Calculated properties

compound & space group & theory & shear modulus [GPa] & Young's modulus [GPa] & Poisson ratio & density [g/cm³] & hydrostatic bulk modulus [GPa] & universal anisotropy index \\
\hline
HfZr$_4$Zn & P4/mmm & DFT (r2SCAN) & 29.4 & 79.9 & 0.36 & 7.79 & 91.4 & 5.8 \\
C$_7$H$_5$CdN$_3$S$_2$ & P2$_1$/c & r²SCAN+rVV10 & 6.7 & 17.6 & 0.31 & 2.18 & 14.4 & 1.3 \\
Sc$_2$PdGa$_9$ & P4/mmm & DFT (r2SCAN) & 33.1 & 88.1 & 0.33 & 6.89 & 86.8 & 0.09 \\
LaYPd2Ga2 & P-3m1 & DFT (r2SCAN) & 18.1 & 50.5 & 0.40 & 7.52 & 73.6 & 0.97 \\